Relaxed structures from a DFT study of these cases:
- the reaction Zr(dmae)2* + Hdmae(g) → Zr(dmae)3* + H* (on O) (dmae = 2-dimethylaminoethoxide) at a top Zr atom (originally bonded to 6 O) on bare monoclinic ZrO2(-111)
- a top Zr atom (originally bonded to 6 O) carrying 2 dmae (the surface has 2 H on its O atoms; dmae = 2-dimethylaminoethoxide) on bare monoclinic ZrO2(-111)
- a top Zr atom (originally bonded to 6 O) carrying 3 dmae (the surface has 3 H on its O atoms; dmae = 2-dimethylaminoethoxide) on bare monoclinic ZrO2(-111)

They can include metastable forms and reference structures, such as a clean host or a free molecule. Learned potentials proposed many of the starting structures, and made any amorphous part.

A slab (C12H33N3O75Zr36), relaxed in r2SCAN+rVV10 with the first 36 atoms held:
159
Lattice="11.9703 0 0 -4.9808 11.1149 0 0 0 27.5" pbc="T T F"
O 8.003 3.232 6
O 2.352 6.937 6
O -3.298 10.642 6
O 10.682 0.442 6.446
O 5.031 4.147 6.446
O -0.619 7.852 6.446
O 4.436 0.532 6.537
O -1.214 4.237 6.537
O 5.106 7.942 6.537
O 8.232 0.659 6.926
Zr 9.528 2.347 6.899
O 2.582 4.364 6.926
Zr 3.877 6.052 6.899
O -3.069 8.069 6.926
Zr -1.773 9.757 6.899
O 1.8 2.027 7.142
O 8.12 5.732 7.142
O 2.47 9.437 7.142
Zr 3.832 2.599 7.155
Zr -1.819 6.304 7.155
Zr 4.501 10.009 7.155
Zr 6.307 0.128 7.431
Zr 0.589 0.353 7.428
Zr 0.657 3.833 7.431
Zr 6.909 4.058 7.428
Zr 6.976 7.538 7.431
Zr 1.258 7.763 7.428
O 5.876 2.143 7.948
O 0.226 5.848 7.948
O 6.546 9.553 7.948
O -0.562 2.257 8.149
O 5.758 5.962 8.149
O 0.108 9.667 8.149
O 8.593 3.098 8.498
O 2.943 6.803 8.498
O -2.708 10.508 8.498
O 3.784 2.998 9.115
O -1.889 6.658 9.145
O 4.448 10.406 9.13
O 6.705 0.22 9.507
O 1.034 3.926 9.508
O 7.371 7.616 9.519
O 0.229 0.314 9.717
O 6.571 4.023 9.741
O 0.92 7.733 9.728
Zr 5.568 2.068 10.046
Zr -0.133 5.807 10.049
Zr 6.215 9.476 10.049
O 4.245 0.485 10.113
O 4.912 7.872 10.128
O -1.378 4.159 10.244
Zr -0.283 2.289 10.286
Zr 6.049 6.006 10.3
Zr 0.377 9.731 10.289
Zr 8.62 3.59 10.546
Zr 2.968 7.339 10.493
Zr -2.693 11.035 10.479
O -1.555 9.153 10.588
O 9.787 1.713 10.686
Zr 2.797 3.846 10.712
O 4.111 5.438 10.67
Zr 8.433 0.143 10.769
Zr -2.845 7.576 10.8
O 1.731 1.923 11.073
O 8.117 5.591 11.104
O 2.433 9.323 11.084
O 7.319 1.999 11.298
O 1.646 5.706 11.286
O -3.986 9.414 11.274
O 4.466 2.85 11.595
O 5.124 10.22 11.637
O -1.072 6.683 11.666
O 6.147 6.708 12.308
O 0.453 10.348 12.289
O -0.187 2.949 12.499
H 0.191 3.849 12.543
O -2.285 11.113 12.544
O 3.313 7.378 12.613
O 8.981 3.675 12.679
O 2.47 3.78 12.841
O 8.146 0.136 12.9
O -3.221 7.5 12.893
O 0.129 0.263 13.078
O 6.425 4.035 13.154
Zr 1.569 1.698 13.344
Zr 7.865 5.487 13.284
Zr 2.101 9.33 13.337
Zr 2.049 5.79 13.36
Zr -3.581 9.557 13.424
Zr 7.702 2.137 13.53
Zr 4.535 3.39 13.517
O 0.982 7.591 13.639
Zr 5.22 10.783 13.574
Zr -1.066 7.07 13.694
Zr 5.069 7.383 13.798
O 5.786 1.669 13.898
O 0.172 5.162 13.892
Zr -0.579 11.022 13.901
O -1.54 9.045 14.011
O 6.486 9.039 14.034
O 9.769 1.607 14.268
O 3.407 1.856 14.312
O 3.949 5.468 14.274
O -2.313 5.591 14.306
O 3.977 9.175 14.319
Zr -1.424 3.643 14.357
O 1.006 10.122 14.783
O 6.628 6.355 14.92
O -3.022 10.956 14.924
O 0.549 2.522 14.983
O 8.172 3.668 15.002
H 6.326 5.663 15.516
H 1.566 0.001 15.828
H 1.348 7.48 16.207
H 2.148 2.361 16.252
C 1.082 2.616 16.289
C 7.674 3.749 16.303
H 6.569 3.838 16.279
O -1.271 4.016 16.29
H 0.907 5.758 16.323
H -0.208 9.156 16.264
N -0.698 7.118 16.374
H 2.748 10.374 16.432
H 9.214 0.232 16.505
N 7.444 1.328 16.503
H 5.652 0.272 16.564
H 5.456 2.03 16.609
H 0.996 3.648 16.636
H -1.922 8.825 16.571
H -2.635 6.388 16.652
C 0.689 6.76 16.693
H 8.056 4.648 16.8
C -0.903 8.513 16.801
C 8.194 0.136 16.881
H -0.657 1.557 16.905
C 6.065 1.197 16.963
H 9.14 2.418 17.03
C 8.055 2.517 17.09
C -1.667 6.297 17.15
H 6.225 10.38 17.191
C 0.361 1.694 17.271
N 0.999 0.377 17.384
C -1.33 4.832 17.396
H 2.898 1.162 17.804
H 0.877 6.792 17.777
H -0.731 8.602 17.886
H 7.58 9.514 17.923
C 7.068 10.478 17.876
H 8.239 0.011 17.977
H -0.382 4.774 17.958
H 6.017 1.167 18.065
H 9.868 4.471 18.099
C 2.195 0.436 18.213
H 7.774 2.627 18.153
H -1.759 6.739 18.156
H -2.298 10.575 18.224
H 0.291 2.167 18.267
H 6.68 10.716 18.88
H 1.957 0.725 19.25

A slab (C12H33N3O75Zr36), relaxed in r2SCAN+rVV10 with the first 36 atoms held:
159
Lattice="11.9703 0 0 -4.9808 11.1149 0 0 0 27.5" pbc="T T F"
O 8.003 3.232 6
O 2.352 6.937 6
O -3.298 10.642 6
O 10.682 0.442 6.446
O 5.031 4.147 6.446
O -0.619 7.852 6.446
O 4.436 0.532 6.537
O -1.214 4.237 6.537
O 5.106 7.942 6.537
O 8.232 0.659 6.926
Zr 9.528 2.347 6.899
O 2.582 4.364 6.926
Zr 3.877 6.052 6.899
O -3.069 8.069 6.926
Zr -1.773 9.757 6.899
O 1.8 2.027 7.142
O 8.12 5.732 7.142
O 2.47 9.437 7.142
Zr 3.832 2.599 7.155
Zr -1.819 6.304 7.155
Zr 4.501 10.009 7.155
Zr 6.307 0.128 7.431
Zr 0.589 0.353 7.428
Zr 0.657 3.833 7.431
Zr 6.909 4.058 7.428
Zr 6.976 7.538 7.431
Zr 1.258 7.763 7.428
O 5.876 2.143 7.948
O 0.226 5.848 7.948
O 6.546 9.553 7.948
O -0.562 2.257 8.149
O 5.758 5.962 8.149
O 0.108 9.667 8.149
O 8.593 3.098 8.498
O 2.943 6.803 8.498
O -2.708 10.508 8.498
O 3.795 3.002 9.112
O -1.883 6.67 9.149
O 4.441 10.377 9.138
O 6.705 0.212 9.502
O 1.03 3.931 9.518
O 7.379 7.616 9.518
O 6.569 4.018 9.746
O 0.923 7.732 9.72
O 0.239 0.312 9.752
Zr 5.566 2.057 10.05
Zr 6.224 9.487 10.048
O 4.241 0.471 10.117
Zr -0.134 5.794 10.063
O -1.398 4.176 10.246
O 4.928 7.879 10.177
Zr 6.062 6.002 10.307
Zr 0.391 9.713 10.259
Zr -0.288 2.329 10.362
Zr 8.604 3.576 10.532
Zr 2.977 7.332 10.486
Zr -2.686 11.004 10.479
O 9.744 1.724 10.606
O -1.55 9.148 10.612
Zr 2.803 3.853 10.696
O 4.121 5.433 10.658
Zr 8.44 0.159 10.772
Zr -2.841 7.555 10.803
O 1.793 1.901 11.027
O 8.129 5.59 11.111
O 2.459 9.311 11.077
O 7.301 1.981 11.309
O 1.662 5.718 11.268
O -3.997 9.393 11.306
O 4.455 2.814 11.603
O -1.066 6.692 11.678
O 5.212 10.336 11.654
O 0.494 10.371 12.236
O 6.151 6.645 12.317
O -0.212 2.764 12.425
O 3.311 7.373 12.62
O -2.375 11.081 12.615
O 8.969 3.635 12.665
O 2.49 3.781 12.817
O 8.143 0.115 12.9
O -3.198 7.491 12.92
O 6.385 4.019 13.103
Zr 1.511 1.782 13.195
Zr 7.85 5.443 13.3
Zr 2.031 5.77 13.335
Zr 2.139 9.303 13.312
Zr -3.572 9.488 13.447
Zr 4.524 3.357 13.526
O 0.246 0.174 13.559
Zr 7.73 2.131 13.555
O 0.958 7.613 13.565
Zr 5.21 10.754 13.61
Zr -1.067 7.085 13.716
Zr 5.054 7.33 13.79
Zr -0.485 11.043 13.81
O 5.774 1.674 13.931
O 0.196 5.22 13.933
O 6.409 8.924 13.93
O -1.59 9.148 14.117
O 9.762 1.597 14.242
Zr -1.277 3.624 14.162
O -2.273 5.542 14.218
O 3.321 1.745 14.305
O 3.93 5.421 14.276
O 3.963 9.167 14.344
O 1.025 10.113 14.748
O 0.633 2.58 14.916
O 6.628 6.335 14.935
O 8.048 3.71 14.979
H 6.353 5.647 15.549
H 7.225 9.307 15.709
O -3.827 9.621 15.746
H 2.313 2.717 16.074
O -1.272 3.953 16.142
C 1.228 2.825 16.164
H 1.002 5.785 16.227
H 1.392 7.522 16.175
H -3.832 10.527 16.236
C 7.652 3.765 16.311
N -0.642 7.098 16.327
H -0.208 9.152 16.286
N 7.527 1.326 16.447
H 6.546 3.845 16.389
H 2.891 10.378 16.37
H 5.761 0.229 16.532
H 9.331 0.282 16.46
H 1.026 3.853 16.464
H 5.529 1.982 16.597
H -2.574 6.351 16.606
C 0.754 6.764 16.632
H -1.902 8.751 16.644
C 8.308 0.152 16.823
H 3.228 1.066 16.753
H 8.069 4.654 16.798
C -0.867 8.47 16.82
C 6.16 1.158 16.932
H 9.202 2.473 16.904
C 8.121 2.525 17.036
H -0.385 1.831 17.133
C -1.597 6.231 17.077
C 0.693 1.932 17.272
C -1.262 4.753 17.255
N 1.277 0.58 17.365
C 2.719 0.632 17.613
H 0.937 6.764 17.716
H -0.292 4.684 17.783
H -1.887 10.735 17.767
H 8.344 0.026 17.919
H -0.65 8.513 17.9
H 6.136 1.122 18.035
H 9.967 4.391 17.992
H 7.893 2.588 18.116
H -1.667 6.626 18.104
H 0.86 2.442 18.238
H 6.534 10.921 18.26
H 2.952 1.231 18.507
H -3.964 9.962 18.521
C -4.364 10.975 18.456
H 0.768 0.365 19.421

A slab (C12H33N3O75Zr36), relaxed in r2SCAN+rVV10 with the first 36 atoms held:
159
Lattice="11.9703 0 0 -4.9808 11.1149 0 0 0 27.5" pbc="T T F"
O 8.003 3.232 6
O 2.352 6.937 6
O -3.298 10.642 6
O 10.682 0.442 6.446
O 5.031 4.147 6.446
O -0.619 7.852 6.446
O 4.436 0.532 6.537
O -1.214 4.237 6.537
O 5.106 7.942 6.537
O 8.232 0.659 6.926
Zr 9.528 2.347 6.899
O 2.582 4.364 6.926
Zr 3.877 6.052 6.899
O -3.069 8.069 6.926
Zr -1.773 9.757 6.899
O 1.8 2.027 7.142
O 8.12 5.732 7.142
O 2.47 9.437 7.142
Zr 3.832 2.599 7.155
Zr -1.819 6.304 7.155
Zr 4.501 10.009 7.155
Zr 6.307 0.128 7.431
Zr 0.589 0.353 7.428
Zr 0.657 3.833 7.431
Zr 6.909 4.058 7.428
Zr 6.976 7.538 7.431
Zr 1.258 7.763 7.428
O 5.876 2.143 7.948
O 0.226 5.848 7.948
O 6.546 9.553 7.948
O -0.562 2.257 8.149
O 5.758 5.962 8.149
O 0.108 9.667 8.149
O 8.593 3.098 8.498
O 2.943 6.803 8.498
O -2.708 10.508 8.498
O 3.795 3.002 9.112
O -1.883 6.67 9.149
O 4.442 10.377 9.138
O 6.705 0.212 9.502
O 1.03 3.931 9.518
O 7.379 7.616 9.518
O 6.569 4.018 9.746
O 0.923 7.732 9.72
O 0.239 0.312 9.752
Zr 5.566 2.057 10.05
Zr 6.224 9.487 10.048
O 4.241 0.471 10.117
Zr -0.134 5.794 10.063
O -1.398 4.176 10.246
O 4.928 7.879 10.177
Zr 6.062 6.002 10.307
Zr 0.391 9.712 10.259
Zr -0.288 2.328 10.362
Zr 8.604 3.576 10.532
Zr 2.977 7.332 10.486
Zr -2.686 11.004 10.479
O 9.744 1.723 10.606
O -1.55 9.148 10.612
Zr 2.803 3.853 10.696
O 4.121 5.433 10.658
Zr 8.44 0.159 10.772
Zr -2.841 7.555 10.803
O 1.793 1.901 11.027
O 8.129 5.59 11.111
O 2.459 9.311 11.077
O 7.301 1.98 11.309
O 1.662 5.718 11.268
O -3.997 9.392 11.305
O 4.455 2.814 11.603
O -1.066 6.692 11.678
O 5.212 10.336 11.654
O 0.494 10.371 12.236
O 6.151 6.645 12.317
O -0.212 2.764 12.425
O 3.311 7.373 12.62
O -2.375 11.081 12.615
O 8.969 3.635 12.665
O 2.49 3.781 12.818
O 8.143 0.115 12.9
O -3.198 7.491 12.92
O 6.385 4.019 13.103
Zr 1.51 1.781 13.195
Zr 7.85 5.443 13.3
Zr 2.031 5.77 13.335
Zr 2.139 9.303 13.312
Zr -3.572 9.488 13.447
Zr 4.524 3.357 13.526
O 0.246 0.173 13.559
Zr 7.73 2.131 13.555
O 0.958 7.613 13.565
Zr 5.21 10.754 13.61
Zr -1.067 7.085 13.716
Zr 5.054 7.33 13.79
Zr -0.485 11.042 13.81
O 5.774 1.674 13.931
O 0.196 5.22 13.934
O 6.409 8.924 13.93
O -1.59 9.148 14.116
O 9.762 1.597 14.242
Zr -1.277 3.623 14.163
O -2.273 5.542 14.218
O 3.321 1.745 14.306
O 3.93 5.421 14.276
O 3.963 9.167 14.344
O 1.025 10.112 14.748
O 0.634 2.58 14.916
O 6.629 6.335 14.936
O 8.048 3.71 14.979
H 6.354 5.647 15.549
H 7.224 9.306 15.709
O -3.828 9.62 15.745
H 2.313 2.719 16.074
O -1.272 3.953 16.142
C 1.228 2.825 16.164
H 1.003 5.786 16.228
H 1.391 7.523 16.173
H -3.832 10.525 16.236
C 7.652 3.764 16.311
N -0.642 7.098 16.327
H -0.209 9.153 16.286
N 7.527 1.325 16.447
H 6.546 3.845 16.389
H 2.892 10.377 16.369
H 5.762 0.228 16.533
H 9.331 0.281 16.462
H 1.024 3.853 16.465
H 5.529 1.981 16.598
H -2.574 6.35 16.606
C 0.754 6.766 16.632
H -1.904 8.75 16.644
H 3.229 1.066 16.745
C 8.308 0.151 16.823
H 8.069 4.654 16.799
C -0.868 8.47 16.82
C 6.16 1.157 16.932
H 9.202 2.473 16.905
C 8.121 2.524 17.037
H -0.382 1.829 17.136
C -1.596 6.231 17.078
C 0.696 1.931 17.273
C -1.261 4.753 17.255
N 1.281 0.579 17.364
C 2.724 0.632 17.607
H 0.938 6.767 17.716
H -0.291 4.683 17.783
H -1.882 10.736 17.76
H 8.343 0.025 17.919
H -0.651 8.513 17.9
H 6.136 1.121 18.035
H 9.968 4.391 17.993
H 7.892 2.587 18.116
H -1.667 6.626 18.105
H 0.865 2.44 18.238
H 6.542 10.92 18.266
H 2.96 1.232 18.499
H -3.955 9.962 18.521
C -4.355 10.975 18.458
H 0.781 0.365 19.422

A slab (C12H33N3O75Zr36), relaxed in r2SCAN+rVV10 with the first 36 atoms held:
159
Lattice="11.9703 0 0 -4.9808 11.1149 0 0 0 27.5" pbc="T T F"
O 8.003 3.232 6
O 2.352 6.937 6
O -3.298 10.642 6
O 10.682 0.442 6.446
O 5.031 4.147 6.446
O -0.619 7.852 6.446
O 4.436 0.532 6.537
O -1.214 4.237 6.537
O 5.106 7.942 6.537
O 8.232 0.659 6.926
Zr 9.528 2.347 6.899
O 2.582 4.364 6.926
Zr 3.877 6.052 6.899
O -3.069 8.069 6.926
Zr -1.773 9.757 6.899
O 1.8 2.027 7.142
O 8.12 5.732 7.142
O 2.47 9.437 7.142
Zr 3.832 2.599 7.155
Zr -1.819 6.304 7.155
Zr 4.501 10.009 7.155
Zr 6.307 0.128 7.431
Zr 0.589 0.353 7.428
Zr 0.657 3.833 7.431
Zr 6.909 4.058 7.428
Zr 6.976 7.538 7.431
Zr 1.258 7.763 7.428
O 5.876 2.143 7.948
O 0.226 5.848 7.948
O 6.546 9.553 7.948
O -0.562 2.257 8.149
O 5.758 5.962 8.149
O 0.108 9.667 8.149
O 8.593 3.098 8.498
O 2.943 6.803 8.498
O -2.708 10.508 8.498
O 3.794 2.999 9.114
O -1.883 6.668 9.148
O 4.441 10.375 9.139
O 6.705 0.213 9.503
O 1.031 3.931 9.518
O 7.378 7.617 9.519
O 6.567 4.018 9.746
O 0.922 7.731 9.721
O 0.239 0.312 9.753
Zr 6.224 9.488 10.047
O 4.241 0.472 10.122
Zr 5.565 2.059 10.052
Zr -0.134 5.792 10.062
O -1.396 4.175 10.245
O 4.93 7.878 10.179
Zr 6.06 6.002 10.307
Zr 0.39 9.712 10.258
Zr -0.288 2.329 10.367
Zr 8.605 3.575 10.53
Zr 2.977 7.332 10.486
Zr -2.687 11.005 10.479
O 9.744 1.72 10.601
O -1.551 9.148 10.611
Zr 2.804 3.852 10.699
O 4.118 5.433 10.65
Zr 8.44 0.158 10.773
Zr -2.841 7.554 10.801
O 1.794 1.9 11.029
O 8.125 5.589 11.111
O 2.458 9.311 11.075
O 7.302 1.981 11.31
O 1.661 5.716 11.267
O -3.998 9.393 11.308
O 4.464 2.827 11.61
O -1.069 6.69 11.678
O 5.214 10.33 11.656
O 0.491 10.363 12.236
O 6.131 6.623 12.327
O -0.217 2.757 12.43
O 3.307 7.372 12.617
O -2.373 11.082 12.617
O 8.98 3.632 12.654
O 2.487 3.778 12.82
O 8.143 0.109 12.9
O -3.201 7.493 12.917
O 6.391 4.014 13.137
Zr 1.504 1.782 13.198
Zr 7.854 5.429 13.296
Zr 2.023 5.769 13.332
Zr 2.139 9.298 13.308
Zr -3.564 9.489 13.442
Zr 4.521 3.359 13.539
O 0.247 0.165 13.559
Zr 7.732 2.127 13.558
O 0.956 7.611 13.57
Zr 5.209 10.748 13.612
Zr -1.067 7.084 13.712
Zr 5.048 7.312 13.806
Zr -0.482 11.044 13.81
O 5.774 1.666 13.921
O 0.182 5.217 13.923
O 6.411 8.921 13.98
O -1.596 9.147 14.125
O 9.77 1.582 14.241
Zr -1.296 3.623 14.184
O -2.284 5.562 14.242
O 3.321 1.746 14.308
O 3.922 5.426 14.261
O 3.963 9.154 14.341
O 1.026 10.11 14.746
O 0.629 2.575 14.921
O 6.653 6.312 14.941
O 8.134 3.691 14.957
H 7.178 6.891 15.503
H 7.176 9.437 15.623
O -3.847 9.626 15.755
H 2.316 2.713 16.068
C 1.232 2.818 16.166
O -1.246 3.967 16.157
H 1.015 5.781 16.217
H 1.413 7.517 16.171
C 7.693 3.778 16.28
H 6.599 3.908 16.309
N -0.622 7.099 16.34
H -0.182 9.153 16.286
H -3.794 10.527 16.257
N 7.52 1.344 16.43
H 2.851 10.39 16.36
H 5.732 0.283 16.496
H 9.308 0.27 16.457
H 1.029 3.845 16.47
H 5.539 2.043 16.587
H -2.549 6.355 16.644
C 0.776 6.76 16.63
H -1.874 8.758 16.66
C 8.28 0.158 16.813
H 3.26 1.095 16.765
H 8.119 4.666 16.76
C -0.838 8.474 16.828
C 6.148 1.199 16.909
H 9.209 2.46 16.921
C 8.126 2.538 17.025
H -0.367 1.797 17.133
C -1.566 6.237 17.104
C 0.708 1.92 17.276
C -1.237 4.757 17.276
N 1.319 0.579 17.379
C 2.759 0.66 17.628
H 0.97 6.751 17.712
H -0.269 4.683 17.804
H -1.828 10.771 17.792
H 8.307 0.035 17.91
H -0.614 8.523 17.906
H 6.122 1.146 18.011
H 9.988 4.394 18.008
H 7.874 2.61 18.098
H -1.625 6.633 18.132
H 0.861 2.437 18.24
H 6.59 10.892 18.278
H 2.98 1.271 18.516
C -4.31 10.97 18.476
H -3.891 9.966 18.55
H 0.81 0.372 19.436

A slab (C12H33N3O75Zr36), relaxed in r2SCAN+rVV10 with the first 36 atoms held:
159
Lattice="11.9703 0 0 -4.9808 11.1149 0 0 0 27.5" pbc="T T F"
O 8.003 3.232 6
O 2.352 6.937 6
O -3.298 10.642 6
O 10.682 0.442 6.446
O 5.031 4.147 6.446
O -0.619 7.852 6.446
O 4.436 0.532 6.537
O -1.214 4.237 6.537
O 5.106 7.942 6.537
O 8.232 0.659 6.926
Zr 9.528 2.347 6.899
O 2.582 4.364 6.926
Zr 3.877 6.052 6.899
O -3.069 8.069 6.926
Zr -1.773 9.757 6.899
O 1.8 2.027 7.142
O 8.12 5.732 7.142
O 2.47 9.437 7.142
Zr 3.832 2.599 7.155
Zr -1.819 6.304 7.155
Zr 4.501 10.009 7.155
Zr 6.307 0.128 7.431
Zr 0.589 0.353 7.428
Zr 0.657 3.833 7.431
Zr 6.909 4.058 7.428
Zr 6.976 7.538 7.431
Zr 1.258 7.763 7.428
O 5.876 2.143 7.948
O 0.226 5.848 7.948
O 6.546 9.553 7.948
O -0.562 2.257 8.149
O 5.758 5.962 8.149
O 0.108 9.667 8.149
O 8.593 3.098 8.498
O 2.943 6.803 8.498
O -2.708 10.508 8.498
O 3.776 3 9.11
O -1.875 6.665 9.146
O 4.442 10.362 9.146
O 6.709 0.212 9.503
O 1.029 3.927 9.52
O 7.374 7.614 9.525
O 0.247 0.317 9.738
O 6.57 4.018 9.74
O 0.919 7.737 9.727
Zr 5.556 2.07 10.027
Zr 6.204 9.475 10.05
O 4.242 0.468 10.09
Zr -0.107 5.796 10.078
O 4.925 7.872 10.2
Zr -0.291 2.312 10.337
O -1.381 4.173 10.263
Zr 6.053 6.003 10.347
Zr 0.392 9.722 10.26
Zr 8.614 3.585 10.52
Zr 2.96 7.313 10.496
Zr -2.674 11.028 10.465
O 9.746 1.722 10.569
O 4.11 5.42 10.626
O -1.548 9.154 10.63
Zr 2.778 3.874 10.727
Zr 8.469 0.15 10.786
Zr -2.83 7.536 10.777
O 1.761 1.912 11.058
O 8.137 5.587 11.113
O 2.452 9.324 11.092
O 7.313 1.966 11.272
O 1.653 5.722 11.301
O -3.993 9.402 11.287
O 4.4 2.77 11.573
O -1.087 6.667 11.679
O 5.268 10.355 11.678
O 0.473 10.402 12.251
O 6.121 6.595 12.364
O -0.276 2.654 12.469
O 3.315 7.349 12.586
O -2.401 11.089 12.592
O 9.054 3.588 12.663
O 8.21 0.176 12.914
O 2.438 3.79 12.861
O 6.439 3.928 12.867
O -3.183 7.497 12.896
Zr 1.512 1.784 13.224
Zr 7.774 5.43 13.296
Zr 2.106 9.318 13.288
Zr -3.623 9.485 13.335
Zr 7.642 2.192 13.427
Zr 4.538 3.317 13.477
Zr 2.124 5.843 13.485
O 0.884 7.675 13.464
Zr -1.117 7.12 13.709
Zr 5.255 10.65 13.704
O 0.28 0.173 13.751
Zr 4.963 7.268 13.9
O 6.438 8.877 13.879
Zr -0.509 11.033 13.85
O 5.792 1.66 13.979
O 4.183 5.239 14.009
O 0.17 5.313 13.965
Zr -1.172 3.766 14.055
O -2.318 5.54 14.191
O -1.702 9.2 14.211
O 3.961 9.178 14.247
O 3.325 1.715 14.288
O 9.571 1.588 14.591
O 1.039 10.148 14.76
O 0.68 2.757 14.95
O 7.69 3.765 14.956
O 6.635 6.33 14.968
O 2.975 6.874 15.222
H 8.484 3.796 15.512
H 6.49 5.556 15.528
H 2.546 7.671 15.552
H 2.524 3.255 15.709
H 8.333 0.569 15.916
C 9.171 1.286 15.945
C 1.464 3.418 15.924
H 1.291 4.5 15.861
O -1.625 3.831 16.046
H -3.227 7.245 16.224
H -0.015 8.963 16.2
H 7.204 9.076 16.25
H -4.244 10.799 16.191
N 5.652 10.467 16.261
H 8.82 2.186 16.445
N -1.108 7.153 16.355
H -2.392 8.802 16.385
H 11.215 1.349 16.497
H 3.341 1.594 16.599
H 4.96 8.509 16.617
C 7.022 10.086 16.618
C 10.344 0.726 16.707
H 0.92 7.546 16.695
C -2.4 7.766 16.712
H 3.705 9.747 16.69
H 9.024 5.242 16.778
C -0.036 8.059 16.803
H 0.055 5.515 16.934
C 4.743 9.53 16.935
C -1.96 4.8 16.989
C -0.935 5.913 17.154
C 1.188 3.023 17.365
C 3.007 1.442 17.624
H 0.119 3.13 17.557
N 1.576 1.668 17.73
H 7.157 10.095 17.709
H 10.149 0.748 17.79
H -2.553 7.735 17.801
H 3.23 0.411 17.909
H -0.169 8.314 17.865
H 1.717 3.767 18.001
H 9.92 4.309 17.972
H 4.886 9.59 18.023
H -0.933 6.221 18.213
H 3.587 2.111 18.289
C 1.129 1.383 19.079
H 0.046 1.506 19.149
H 1.379 0.354 19.346
H 1.597 2.05 19.827
